First-principles data

Fe₂InSi (space group P4/mmm), magnetic moments reversed on every other (110) plane
functional: PBEsol+SOC
remark: doubtful: the average over energy may be far from the value at the Fermi level itself, and can even change the other way
density of electronic states g(E) within roughly 0.4 eV on either side of the Fermi level: 1.185 states/eV per atom

BaCa2Zn11 (space group Immm)
functional: r2SCAN
density of electronic states g(E) within roughly 0.4 eV on either side of the Fermi level: 0.328 states/eV per atom

B7N3As2Sb2 (space group R3m)
functional: GFN1-xTB (tight binding)
density of electronic states g(E) within roughly 0.4 eV on either side of the Fermi level: 0.088 states/eV per atom

BaN₂NbO₈ (space group P3̄m1)
functional: PBEsol
density of electronic states g(E) within roughly 0.4 eV on either side of the Fermi level: 0.208 states/eV per atom

ZrMn6AlIn3Sn2 (space group P-6m2), spins alternating (10-11) planes
functional: MS-PBEl
density of electronic states g(E) within roughly 0.4 eV on either side of the Fermi level: 0.716 states/eV per atom
largest local magnetic moment (spin contribution): 2.846 Bohr magnetons

triiron boride (Fe₃B) (space group I4̄2m), (100)-plane biaxial strain: -1.2%
functional: HISS
density of electronic states g(E) within roughly 0.4 eV on either side of the Fermi level: 0.244 states/eV per atom
near-EF spin polarization: -27.65 %
largest local magnetic moment (spin contribution): 2.971 Bohr magnetons

Hf₆MnPd₄Ti (space group I4mm), applied [110]–[001] shear of +4.5%
functional: mBEEF
remark: not the ground state; doubtful
density of electronic states g(E) within roughly 0.4 eV on either side of the Fermi level: 0.694 states/eV per atom
near-EF spin polarization: 0.70 %
largest local magnetic moment (spin contribution): 3.728 Bohr magnetons

TaNbNi2Si2 (space group Pmn21), at 12 GPa
functional: HISS
density of electronic states g(E) within roughly 0.4 eV on either side of the Fermi level: 0.346 states/eV per atom

Co₂Nb (space group P6₃/mmc), (0001)-plane biaxial strain: +0.8%
functional: r2SCAN
density of electronic states g(E) within roughly 0.4 eV on either side of the Fermi level: 1.288 states/eV per atom
near-EF spin polarization: -12.61 %
largest local magnetic moment (spin contribution): 1.611 Bohr magnetons

Al₅Fe (space group P6̄2m), magnetic moments reversed on every other (101̄1) plane
functional: PBEsol
density of electronic states g(E) within roughly 0.4 eV on either side of the Fermi level: 0.499 states/eV per atom
largest local magnetic moment (spin contribution): 0.000 Bohr magnetons
energy relative to the ferromagnetically initialized state: -0.66 meV per Fe atom

MgY2Zn2Cd2 (space group P-1), P-1 order with 29% unlike pairs
functional: HSE03
density of electronic states g(E) within roughly 0.4 eV on either side of the Fermi level: 0.521 states/eV per atom

Ag₃F₇Fe (space group Cmmm)
functional: AM05
density of electronic states g(E) within roughly 0.4 eV on either side of the Fermi level: 0.567 states/eV per atom
near-EF spin polarization: 32.18 %
largest local magnetic moment (spin contribution): 3.997 Bohr magnetons

ZrTiSi2 (space group Pmm2), at 9 GPa
functional: LDA
density of electronic states g(E) within roughly 0.4 eV on either side of the Fermi level: 0.543 states/eV per atom

AsMg₆Pd₈Sb (space group P2/m), (001)-plane biaxial strain: +1%
functional: PBEsol
density of electronic states g(E) within roughly 0.4 eV on either side of the Fermi level: 0.347 states/eV per atom
strain energy per atom: 2.125 meV atom⁻¹
avg. in-plane stress (+ = tension): 2.137 GPa

GeIr₄Pd₄Si₃ (space group I4mm)
functional: r2SCAN
density of electronic states g(E) within roughly 0.4 eV on either side of the Fermi level: 0.466 states/eV per atom

La4In5O13 (space group Pbam)
functional: r2SCAN
density of electronic states g(E) within roughly 0.4 eV on either side of the Fermi level: 0.103 states/eV per atom
VRH shear modulus G: 56.36 GPa
aggregate Young's modulus Y (VRH): 149.7 GPa
νH: 0.328
longitudinal wave velocity of the polycrystalline aggregate: 5.571 km s⁻¹
speed of sound (shear waves, polycrystal): 2.816 km s⁻¹

Te₄Ti₂V (space group P1̄)
functional: r2SCAN
density of electronic states g(E) within roughly 0.4 eV on either side of the Fermi level: 0.422 states/eV per atom
near-EF spin polarization: 69.89 %
largest local magnetic moment (spin contribution): 2.522 Bohr magnetons

Cu₃In₈Ir (space group Pm3̄m), pressurized to 4.5 GPa
functional: mTASK
remark: doubtful
density of electronic states g(E) within roughly 0.4 eV on either side of the Fermi level: 0.355 states/eV per atom

copper germanium selenide (Cu₂GeSe₃) (space group Fdd2), pressurized to 2 GPa
functional: optB88-vdW
density of electronic states g(E) within roughly 0.4 eV on either side of the Fermi level: 0.154 states/eV per atom

Ti3TaAl2C2 (space group P-3m1)
functional: PBEsol
density of electronic states g(E) within roughly 0.4 eV on either side of the Fermi level: 0.350 states/eV per atom

AgAl₁₅Mo₃Ni₂ (space group Cm)
functional: GAM
density of electronic states g(E) within roughly 0.4 eV on either side of the Fermi level: 0.491 states/eV per atom

AlCoIrTi (space group P4₂22)
functional: r2SCAN+rVV10
density of electronic states g(E) within roughly 0.4 eV on either side of the Fermi level: 0.305 states/eV per atom
near-EF spin polarization: 74.70 %
largest local magnetic moment (spin contribution): 1.338 Bohr magnetons

CGeSi₂ (space group Cmm2), uniaxial [001] strain of +3%, laterally clamped
functional: GFN1-xTB (tight binding)
density of electronic states g(E) within roughly 0.4 eV on either side of the Fermi level: 0.056 states/eV per atom

CuO₆SrTe (space group P3̄1c)
functional: MGGAC
density of electronic states g(E) within roughly 0.4 eV on either side of the Fermi level: 0.490 states/eV per atom